Simulation summary

Crystal	Symmetry	Case	Theory	E_surf [J/m^2]
(11-20) InGaSb2 surface	No. 156	t_film = 6.8 Å	PET-MAD-S 1.6 (machine-learned potential)	0.45